Within HSE06-D3(BJ)//r2SCAN+rVV10, the reaction N-H* + Ru(tmm)(CO)3 → N-Ru(CO)3(tmm·H)* (Ru(tmm)(CO)3 = tricarbonyl(trimethylenemethane)ruthenium) on aminated monoclinic HfO2(001) with 3.8 × 10¹⁴ cm⁻² bridging NH2 and 3.8 × 10¹⁴ cm⁻² bridging OH (supercell area of 1.06 nm²) (remark: not checked against measurements; the slab has a lower form) is found to have a reaction energy from the separated reactants to the adsorbed products of 0.08 eV.